Simulation summary

HNMe2 adsorbed on bare monoclinic HfO2(001), coverage 0.95 per nm², intact by rev-vdW-DF2//r2SCAN+rVV10 (remark: the surface is metastable, as it has a lower form) → E_ads (negative for stable adsorption) -1.53 eV
ClF3 adsorbed on TiN(111), with a full layer of O in the places of the next N, coverage 1.08 per nm², intact by vdW-DF2 (remark: not checked against measurements; an idealized termination; at best metastable, as a reacted form is lower in r2SCAN+rVV10) → E_ads (negative for stable adsorption) -0.43 eV
AlCl3 on AlN(0001), top Al atoms three-quarters OH-terminated and one-quarter H2O-terminated, coverage 1.00 per nm², intact by HSE06-D3//r2SCAN+rVV10 (remark: not checked against measurements; the slab has an unscreened polarization field; counts from the monomer, though the vapour can be largely dimers; the surface is metastable, as it has a lower form; a bond of the surface opens) → E_ads (negative for stable adsorption) -3.04 eV
CH4 on the unhydroxylated clean wz-ZnO(10-10) surface, coverage 0.75 per nm², intact by RPBE-D3//r2SCAN+rVV10 → E_ads (negative for stable adsorption) -0.30 eV
WF6 adsorbed on bare Ge(100), with buckled dimers (p(2×2)), coverage 0.78 per nm², intact by ωB97M-V//r2SCAN+rVV10 (remark: the same calculation in r2SCAN+rVV10 missed its lab check; partly dissociated, with a bond stretched by over 18%) → E_ads (negative for stable adsorption) -0.89 eV
(2,4-dimethylpentadienyl)(ethylcyclopentadienyl)ruthenium adsorbed on amorphous SiO2 with 4.1 Si-CH3 per nm², coverage 0.69 per nm², intact by ωB97M-V//r2SCAN+rVV10 (remark: not checked against measurements; one small patch, and a learned potential made the glass) → E_ads (negative for stable adsorption) -0.79 eV
HF on clean monoclinic ZrO2(-111), coverage 0.75 per nm², intact by HSE06-D3//r2SCAN+rVV10 (remark: not checked against measurements; at best metastable, as a reacted form is lower in r2SCAN+rVV10) → E_ads (negative for stable adsorption) -0.33 eV
InMe3 adsorbed on bare Si(100), with buckled dimers (p(2×2)), coverage 0.85 per nm², intact by rev-vdW-DF2//r2SCAN+rVV10 (remark: the same calculation in r2SCAN+rVV10 missed its lab check; at best metastable, as a reacted form is lower in r2SCAN+rVV10) → E_ads (negative for stable adsorption) -0.64 eV
CH3F adspecies on the Al termination of Al3Ta(110) by RPBE//rev-vdW-DF2 (remark: the same calculation in rev-vdW-DF2 missed its lab check) → adsorption energy (negative values indicate binding) 0.06 eV, formation energy (gas-phase references: CH4, HF, H2) 1.27 eV
adsorption system of HCl on hydroxylated In2O3(111) (bixbyite), 3.4 bridging OH nm^-2, coverage 0.56 per nm², intact by RPBE-D3//r2SCAN+rVV10 (remark: not checked against measurements; at best metastable, as a reacted form is lower in r2SCAN+rVV10) → E_ads (negative for stable adsorption) -0.24 eV
clean β-Mo2N(001) with an adsorbed Cl atom, coverage 0.69 per nm² by r2SCAN+rVV10 (remark: this method missed its lab check; the surface is metastable, as it has a lower form; a bond of the surface opens) → E_ads (negative for stable adsorption) -4.44 eV, ΔE_ads relative to ½ Cl2(g) -3.13 eV
SiF3CH3 adsorbed on W(110) by r2SCAN+rVV10//rev-vdW-DF2 (remark: the same calculation in rev-vdW-DF2 missed its lab check) → adsorption energy (negative values indicate binding) -0.44 eV, formation energy referenced to gas-phase CH4, SiH4, HF and H2 -4.56 eV